Computed values

According to r2SCAN+rVV10, hexagonal GdBi₃ (P6₃/mmc) has an elongation of the equilibrium shape of 1.14, a flatness of the equilibrium shape of 1, a share of the equilibrium shape on its main form of face of 43 %, a mean surface energy of the equilibrium shape of 0.557 J/m², a formation energy of a 5 nm particle of -0.279 eV per atom and a sphericity of the equilibrium shape of 0.94.

At the DFT (r2SCAN) level, orthorhombic HfWSi (Pnma) shows an elongation of the equilibrium shape of 1.03, a flatness of the equilibrium shape of 1.022, a share of the equilibrium shape on its main form of face of 33 %, a mean surface energy of the equilibrium shape of 2.52 J/m², a formation energy of a 5 nm particle of -0.323 eV per atom and a sphericity of the equilibrium shape of 0.94.

At the DFT (r2SCAN) level, tetragonal Tb₄SiSe₃ (I4/mmm) shows an elongation of the equilibrium shape of 1.06, a flatness of the equilibrium shape of 1, a mean surface energy of the equilibrium shape of 0.69 J/m², a formation energy of a 5 nm particle of -1.704 eV per atom, a sphericity of the equilibrium shape of 0.81 and a share of the equilibrium shape on {001} of 31.6 %.

According to DFT (r2SCAN), Pt8Ge (I4/mmm) (remark: with most of the surface rearranged) has an elongation of the equilibrium shape of 1, a flatness of the equilibrium shape of 1.02, a share of the equilibrium shape on its main form of face of 26.9 %, a mean surface energy of the equilibrium shape of 1.57 J/m², a formation energy of a 5 nm particle of 0.094 eV per atom and a sphericity of the equilibrium shape of 0.97.

At the r2SCAN+rVV10 level, Cd3BeS4 (I-42m) shows an elongation of the equilibrium shape of 1, a flatness of the equilibrium shape of 1.04, a share of the equilibrium shape on its main form of face of 69 %, a mean surface energy of the equilibrium shape of 0.61 J/m², a formation energy of a 5 nm particle of -0.761 eV per atom and a sphericity of the equilibrium shape of 0.904.

At the DFT (r2SCAN) level, Zr3AlC2 MAX phase (P63/mmc) shows an elongation of the equilibrium shape of 1.07, a flatness of the equilibrium shape of 1, a share of the equilibrium shape on its main form of face of 49.1 %, a mean surface energy of the equilibrium shape of 2.02 J/m², a formation energy of a 5 nm particle of -0.593 eV per atom and a sphericity of the equilibrium shape of 0.93.

At the r2SCAN+rVV10 level, hexagonal Er₆MnBi₂ (P-62m) shows an elongation of the equilibrium shape of 1.2, a flatness of the equilibrium shape of 1, a share of the equilibrium shape on its main form of face of 38 %, a mean surface energy of the equilibrium shape of 1.19 J/m², a formation energy of a 5 nm particle of -0.309 eV per atom and a sphericity of the equilibrium shape of 0.95.

At the r2SCAN+rVV10 level, CeCoSb2 (P4/nmm) shows an elongation of the equilibrium shape of 1, a flatness of the equilibrium shape of 1.14, a mean surface energy of the equilibrium shape of 1.06 J/m², a formation energy of a 5 nm particle of -0.502 eV per atom, a sphericity of the equilibrium shape of 0.96 and a share of the equilibrium shape on {001} of 3.7 %.

At the DFT (r2SCAN) level, Ruddlesden-Popper Ba2ZrO4 (I4/mmm) shows an elongation of the equilibrium shape of 1, a flatness of the equilibrium shape of 1.44, a share of the equilibrium shape on its main form of face of 40 %, a mean surface energy of the equilibrium shape of 0.83 J/m², a formation energy of a 5 nm particle of -3.259 eV per atom and a sphericity of the equilibrium shape of 0.873.

At the DFT (r2SCAN) level, tetragonal SrCu₄P₃ (P4/mmm) shows an elongation of the equilibrium shape of 1, a flatness of the equilibrium shape of 1.37, a share of the equilibrium shape on its main form of face of 70 %, a mean surface energy of the equilibrium shape of 0.67 J/m², a formation energy of a 5 nm particle of -0.369 eV per atom and a sphericity of the equilibrium shape of 0.90.

At the DFT (r2SCAN) level, triclinic Sr₃Ga₄O₉ (P-1) shows an elongation of the equilibrium shape of 1.09, a flatness of the equilibrium shape of 1.333, a share of the equilibrium shape on its main form of face of 27 %, a mean surface energy of the equilibrium shape of 0.96 J/m², a formation energy of a 5 nm particle of -2.427 eV per atom and a sphericity of the equilibrium shape of 0.90.

At the r2SCAN+rVV10 level, monoclinic Y₃Te₂S (C2/m) shows an elongation of the equilibrium shape of 1.06, a flatness of the equilibrium shape of 1, a share of the equilibrium shape on its main form of face of 53 %, a mean surface energy of the equilibrium shape of 0.731 J/m² and a formation energy of a 5 nm particle of -1.619 eV per atom.

According to DFT (r2SCAN), Zr2CdTl (Cmmm) has an elongation of the equilibrium shape of 1.12, a flatness of the equilibrium shape of 1.02, a mean surface energy of the equilibrium shape of 1.385 J/m², a formation energy of a 5 nm particle of 0.073 eV per atom and a sphericity of the equilibrium shape of 0.93.

According to r2SCAN+rVV10, Mg2SnS4 (Pnma) has an elongation of the equilibrium shape of 1.1, a flatness of the equilibrium shape of 1.103, a share of the equilibrium shape on its main form of face of 39 %, a mean surface energy of the equilibrium shape of 0.66 J/m², a formation energy of a 5 nm particle of -1.060 eV per atom and a sphericity of the equilibrium shape of 0.94.

According to DFT (r2SCAN), tetragonal Co₈Pd (I4/mmm) has an elongation of the equilibrium shape of 1.04, a flatness of the equilibrium shape of 1, a share of the equilibrium shape on its main form of face of 43 %, a mean surface energy of the equilibrium shape of 2.25 J/m², a formation energy of a 5 nm particle of 0.240 eV per atom and a sphericity of the equilibrium shape of 0.95.

At the DFT (r2SCAN) level, orthorhombic FeB₂ (Pnma) shows an elongation of the equilibrium shape of 1.09, a flatness of the equilibrium shape of 1.16, a share of the equilibrium shape on its main form of face of 22 %, a mean surface energy of the equilibrium shape of 3.028 J/m², a formation energy of a 5 nm particle of 0.032 eV per atom and a sphericity of the equilibrium shape of 0.95.

At the DFT (r2SCAN) level, FeB-type ZrSi shows an elongation of the equilibrium shape of 1.13, a flatness of the equilibrium shape of 1.05, a share of the equilibrium shape on its main form of face of 35 %, a mean surface energy of the equilibrium shape of 1.77 J/m², a formation energy of a 5 nm particle of -0.726 eV per atom and a sphericity of the equilibrium shape of 0.92.

According to DFT (r2SCAN), tetragonal Sr₂FeO₄ (I4/mmm) has an elongation of the equilibrium shape of 1, a flatness of the equilibrium shape of 1.26, a share of the equilibrium shape on its main form of face of 55 %, a mean surface energy of the equilibrium shape of 0.772 J/m², a formation energy of a 5 nm particle of -2.436 eV per atom and a sphericity of the equilibrium shape of 0.82.

At the DFT (r2SCAN) level, Sc4Ge2C (I4/mmm) shows an elongation of the equilibrium shape of 1, a flatness of the equilibrium shape of 1.433, a share of the equilibrium shape on its main form of face of 42 %, a mean surface energy of the equilibrium shape of 1.22 J/m², a formation energy of a 5 nm particle of -0.689 eV per atom and a sphericity of the equilibrium shape of 0.86.

According to DFT (r2SCAN), orthorhombic Zr₃Mn₂Ga₆ (Pmmn) has an elongation of the equilibrium shape of 1.03, a flatness of the equilibrium shape of 1.057, a share of the equilibrium shape on its main form of face of 22 %, a mean surface energy of the equilibrium shape of 1.59 J/m², a formation energy of a 5 nm particle of -0.333 eV per atom and a sphericity of the equilibrium shape of 0.96.

According to DFT (r2SCAN), rock-salt ThSe has an elongation of the equilibrium shape of 1, a flatness of the equilibrium shape of 1, a share of the equilibrium shape on its main form of face of 77 %, a mean surface energy of the equilibrium shape of 0.79 J/m² and a formation energy of a 5 nm particle of -1.539 eV per atom.

At the DFT (r2SCAN) level, Zr2AlN (P63/mmc) shows an elongation of the equilibrium shape of 1.34, a flatness of the equilibrium shape of 1, a share of the equilibrium shape on its main form of face of 38 %, a mean surface energy of the equilibrium shape of 1.81 J/m², a formation energy of a 5 nm particle of -0.966 eV per atom and a sphericity of the equilibrium shape of 0.94.

According to DFT (r2SCAN), Sc3IrO7 (C2221) has an elongation of the equilibrium shape of 1.12, a flatness of the equilibrium shape of 1.11, a share of the equilibrium shape on its main form of face of 55 %, a mean surface energy of the equilibrium shape of 1.09 J/m², a formation energy of a 5 nm particle of -2.721 eV per atom and a sphericity of the equilibrium shape of 0.857.

At the r2SCAN+rVV10 level, Nd2BeSb4 (P-4m2) (remark: with most of the surface rearranged) shows an elongation of the equilibrium shape of 1.21, a flatness of the equilibrium shape of 1, a share of the equilibrium shape on its main form of face of 41 %, a mean surface energy of the equilibrium shape of 0.89 J/m², a formation energy of a 5 nm particle of -0.661 eV per atom and a sphericity of the equilibrium shape of 0.95.